DFT results

A tin-for-aluminum substitution in a-Al-N (50 at.% N, balance Al) (site average, EF − EV = 0, elemental references: α-Sn, fcc Al) was studied in DFT (r2SCAN) (remark: the same calculation in HSE06 failed its lab check in oxides; a learned potential made the glass), where its formation energy (charge +1) equals 3.17 eV, its formation energy (charge 0) equals 4.81 eV and its formation energy (charge -1) equals 6.21 eV.
Within DFT (r2SCAN), an interstitial boron atom in a-O-Al (40 at.% Al, balance O) (site-averaged, EF at the VBM, referenced to α-rhombohedral B) (remark: the same calculation in HSE06 failed its lab check; a learned potential made the glass) is found to have a formation energy (charge +3) of -5.56 eV, a formation energy (charge +2) of -2.24 eV and a formation energy (charge +1) of -0.39 eV.
An interstitial hydrogen atom in a-O-In-Ga-Zn (14.3 at.% In, 14.3 at.% Ga and 14.3 at.% Zn, balance O) (average over sites, Fermi level at the valence band maximum, referenced to the H2 molecule) was studied in DFT (r2SCAN) (remark: the same calculation in HSE06 failed its lab check; a learned potential made the glass), where its formation energy (charge +1) equals -2.17 eV.
A lanthanum-for-silicon substitution in a-Si-N-O (40 at.% N and 20 at.% O, balance Si) (site average, Fermi energy at the valence band edge, referenced to double hexagonal close-packed La and elemental Si) was studied in DFT (r2SCAN) (remark: the same calculation in HSE06 failed its lab check in oxides; a learned potential made the glass), where its formation energy (charge 0) equals 0.80 eV and its formation energy (charge -1) equals 1.18 eV.
Within DFT (r2SCAN), a carbon-for-oxygen substitution in a-O-Ti (33.3 at.% Ti, balance O) (mean of the sampled sites, Fermi energy at the valence band edge, μC from graphite, other μ from molecular O2) (remark: the same calculation in HSE06 failed its lab check; a learned potential made the glass) is found to have a formation energy (charge +2) of 1.72 eV, a formation energy (charge +1) of 4.25 eV, a formation energy (charge 0) of 6.64 eV, a formation energy (charge -1) of 9.69 eV and a formation energy (charge -2) of 12.02 eV.